compound; symmetry; case; functional; remark; result
Al6CuPdBa2; R-3m; Sr atom occupying a Ba lattice site (Sr_Ba), substituted fraction x = 1/8; HSE06; -; density of states within about 0.4 eV of the Fermi level 0.233 states/eV per atom
Pd2CdIn5; Amm2; -; r2SCAN; -; density of states within about 0.4 eV of the Fermi level 0.335 states/eV per atom
Cu3CaS3; R-3; -; PBEsol; -; density of states within about 0.4 eV of the Fermi level 0.628 states/eV per atom
Mo3W4Ta; Pmmm; Cr atom occupying a Mo lattice site (Cr_Mo) (site 1 of 2), substituted fraction x = 1/12; PBEsol; -; density of states within about 0.4 eV of the Fermi level 0.469 states/eV per atom
Au2Cu2Sn; I4mm; Pt substituting for Au (10-fold site), 1 in 10; PBEsol; -; density of states within about 0.4 eV of the Fermi level 0.321 states/eV per atom
Cu4RhSc; F-43m; -; r2SCAN; -; density of states within about 0.4 eV of the Fermi level 0.595 states/eV per atom
Zr2Ti3RuN6; C2/m; C substituting for N (site 1 of 2), 4.17% C; mBEEF; doubtful: the cells may differ in a second way, such as a distortion that only some of them made, so their differences needn't come from the stated change; density of states within about 0.4 eV of the Fermi level 0.470 states/eV per atom
Cr2WV; P4/mmm; Nb atom occupying a W lattice site (Nb_W), substituted fraction x = 1/8; r2SCAN; -; density of states within about 0.4 eV of the Fermi level 0.634 states/eV per atom
Sn3Pt12Ti; P4/mmm; neutral Pt monovacancy (V_Pt) (site 4 of 5), supercell of 32 atoms; r2SCAN+SOC; -; density of states within about 0.4 eV of the Fermi level 0.332 states/eV per atom
CuMg3CaSe5; Imm2; -; TASK; -; density of states within about 0.4 eV of the Fermi level 0.364 states/eV per atom
alpha-FeSi2; -; Sc atom occupying a Fe lattice site (Sc_Fe), dopant: Sc, 12.5%; LDA; -; "density of states within about 0.4 eV of the Fermi level 0.526 states/eV per atom; net spin moment of the cell 0.025 μB; largest spin moment on one atom 0.004 μB"
Sr5MgZn2; Fmmm; -; r2SCAN; -; density of states within about 0.4 eV of the Fermi level 1.066 states/eV per atom
Ca2RhPt3; R-3m; neutral H interstitial, 24-atom cell; HSE12s; -; density of states within about 0.4 eV of the Fermi level 0.434 states/eV per atom
Al3PdCa3Ge2; P-62m; -; LDA; -; density of states within about 0.4 eV of the Fermi level 0.396 states/eV per atom
β-GaCo; -; Re atom occupying a Co lattice site (Re_Co), substituted fraction x = 1/16; r2SCAN; -; density of states within about 0.4 eV of the Fermi level 0.479 states/eV per atom
Hf2Se3; Cc; P atom occupying a Se lattice site (P_Se) (site 3 of 6), substituted fraction x = 1/24; PBEsol; -; density of states within about 0.4 eV of the Fermi level 0.420 states/eV per atom